When Bi4Ag3La3 (I-43d) is calculated with DFT-HSE06, the computed smallest direct gap is 0.92 eV.
We ran DFT-PBE on Ag2KAsO4 (I-42m) and found that its computed smallest direct gap is 1.03 eV.
We ran HSE06+D3 on BiLu2FrSe6 (Cm) and found that its computed smallest direct gap is 2.18 eV, its mass per unit volume is 7.22 g cm⁻³ and its E_hull (compound itself excluded from the hull) is 52 meV atom⁻¹.
We ran DFT-HSE06 on Al2FeO4 (I41/amd) and found that its computed smallest direct gap is 3.75 eV.
When Bi3HgMg2Cs3 (Pmmn) is calculated with DFT-HSE06, the computed smallest direct gap is 0.33 eV.
When NaBPO4F (Cc) is calculated with DFT-HSE06, the computed smallest direct gap is 7.82 eV.
We ran DFT-HSE06 on AuTl2Br3 (R-3) and found that its computed smallest direct gap is 2.68 eV.
We ran DFT-HSE06 on YLuLi2O4 (P21) and found that its computed smallest direct gap is 6.04 eV, its mass per unit volume is 6.63 g cm⁻³ and its E_hull (compound itself excluded from the hull) is 44 meV atom⁻¹.
When RbSbF6 (R-3) is calculated with DFT-HSE06, the computed smallest direct gap is 7.77 eV.
When Hf2ScAgO6 (C2/m) is calculated with DFT-r2SCAN, the computed smallest direct gap is 3.92 eV.
When Mn3Cu2O8 (C2/m) is calculated with DFT-r2SCAN, the computed smallest direct gap is 0.75 eV.
When LiBeAs (F-43m) is calculated with DFT-HSE06, the computed smallest direct gap is 3.44 eV.